Simulation summary

Within r2SCAN, CoAgSn6 (space group R-3) is found to have a density ρ of 7.519 g/cc, a mean nearest-neighbour distance of 2.539 Å, a lattice constant a of 6.418 Å, a lattice parameter c of 16.33 Å and a mean distance between the cobalt site and the 6 closest atoms of 2.487 Å.

Within r2SCAN, ZnTi2O4 (space group Cmcm) is found to have a density ρ of 5.405 g/cc, a mean nearest-neighbour distance of 2.034 Å, a lattice constant a of 2.886 Å, a b lattice parameter of 9.563 Å, a lattice parameter c of 10.03 Å and a mean distance between the zinc site and the 6 closest atoms of 2.169 Å.

VNa3SSe3 (space group R3m) was studied in HSE06, where its density ρ equals 1.871 g/cc, its mean nearest-neighbour distance equals 2.435 Å, its lattice constant a equals 9.765 Å, its lattice parameter c equals 12.54 Å and its mean distance between the sodium site and the 4 closest atoms equals 2.875 Å.

ReW2S3Se3 (space group Cm) was studied in r2SCAN+D3(BJ), where its density ρ equals 8.504 g/cc, its mean nearest-neighbour distance equals 2.430 Å, its lattice constant a equals 12.86 Å, its b lattice parameter equals 3.236 Å, its lattice parameter c equals 9.824 Å and its β (conventional cell) equals 122.1 degrees.

Al3In2AsSb4 (space group Cm) was studied in r2SCAN, where its density ρ equals 4.799 g/cc, its mean nearest-neighbour distance equals 2.626 Å, its lattice constant a equals 22.82 Å, its b lattice parameter equals 4.414 Å, its lattice parameter c equals 6.227 Å and its β (conventional cell) equals 105.7 degrees.

Within r2SCAN, Pb2SnSTe2 (space group I4/mmm) is found to have a density ρ of 7.141 g/cc, a mean nearest-neighbour distance of 3.037 Å, a lattice constant a of 4.497 Å, a lattice parameter c of 18.87 Å and a mean distance between the tin site and the 6 closest atoms of 3.169 Å.

Within r2SCAN, Ni4Cu5Sn3 intermetallic (space group P3m1) is found to have a density ρ of 9.460 g/cc, a mean nearest-neighbour distance of 2.559 Å, a lattice constant a of 4.224 Å, a lattice parameter c of 10.32 Å and a mean distance between the tin site and the 8 closest atoms of 2.586 Å.

C16H22Br6F2Sb2Sn (space group P-1) was studied in rVV10, where its density ρ equals 2.652 g/cc, its mean nearest-neighbour distance equals 1.416 Å, its lattice constant a equals 7.751 Å, its b lattice parameter equals 9.226 Å, its lattice parameter c equals 10.55 Å and its mean distance between the antimony site and the 2 closest atoms equals 1.705 Å.